DFT results

rev-vdW-DF2 gives molybdenum adatom layer on the silicon-terminated Mo₃Si(110) surface (1.35 nm² of surface per periodic cell) (remark: lies above a mixture of thinner and denser layers in rev-vdW-DF2) a work function at a coverage of 10.3 per nm² of 4.13 eV, a mean net charge per adsorbate from Bader analysis, coverage 10.3 per nm² of 0.06 e, a work function at a coverage of 11.8 per nm² of 4.40 eV, a mean net charge per adsorbate from Bader analysis, coverage 11.8 per nm² of 0.05 e, a work function at a coverage of 13.3 per nm² of 4.52 eV and a mean net charge per adsorbate from Bader analysis, coverage 13.3 per nm² of 0.04 e.
rev-vdW-DF2 gives F/NiSi(010) (atomic adlayer, Ni/Si-terminated surface, b < a < c) (1.16 nm² of surface per periodic cell) (remark: the surface itself rearranges; at best metastable in rev-vdW-DF2; may be far too high, as forms that rebuild the surface were set aside) a work function at a coverage of 13.9 per nm² of 6.53 eV, a mean net charge per adsorbate from Bader analysis, coverage 13.9 per nm² of -0.84 e, a work function at a coverage of 14.7 per nm² of 6.55 eV and a mean net charge per adsorbate from Bader analysis, coverage 14.7 per nm² of -0.81 e.
r2SCAN+rVV10 predicts that a cobalt film strained to the in-plane lattice constant of bare MgO(100) (3 ML film) has an electron work function of 4.39 eV, a nearest-neighbour distance between first-layer atoms and substrate O atoms of 2.08 angstrom, a Bader partial charge per atom in the first layer of 0.00 e, a magnitude of the Hirshfeld spin population N↑ − N↓ per atom in the top layer of 2.04 Bohr magnetons and a d-band center of the top layer relative to the Fermi level of -1.57 eV.
r2SCAN+rVV10 gives pseudomorphic Nb on Au(100) (2 monolayers) an electron work function of 4.61 eV, a nearest-neighbour distance between first-layer atoms and substrate Au atoms of 2.89 angstrom, a Bader partial charge per atom in the first layer of 0.62 e, a magnitude of the Hirshfeld spin population N↑ − N↓ per atom in the top layer of 0.00 Bohr magnetons and a d-band center of the top layer relative to the Fermi level of 0.81 eV.
rev-vdW-DF2 gives one cobalt atom on an unsupported, defect-free monolayer of 1H-TaS₂ (as adsorbed, periodic sheet model with 48 atoms) a work function on the adatom side of the sheet of 5.89 eV.
PBEsol on rescaled r2SCAN geometries gives a freestanding 0.4 nm (100) film of aluminium [Fm-3m, No. 225] (2 ML thick) (remark: this method missed its lab check on elements' work functions) a Φ of 4.48 eV.
r²SCAN predicts that an isolated [110] wire in vacuum, 0.48 nm in diameter, of ruthenium monosilicide [Pm-3m, No. 221] (6 atoms per unit cell, composition Ru₃Si₃) (remark: this method missed its lab check on elements' work functions; counted from a Fermi level inside its gap) has a Φ of 4.40 eV.
r2SCAN+rVV10 predicts that a full inhibitor layer of (dimethylamino)dimethyl(octyl)silane (bound by SiMe2(nOct)(NMe2) → SiC11H26N* + CH3*) on bare (110) face of tungsten (surface cell area 1.48 nm², 1.3 molecules nm⁻²) (remark: this form may be reached only by further steps) has an electron work function of 3.19 eV.